First-principles data

Calculations on sodium tantalum oxide (Na3TaO4) (C2/m) with HSE06, on the structure from r2SCAN, of the electrons alone, at long wavelengths yield a refractive index in HSE06 of 1.606 and a birefringence in HSE06 of 0.063.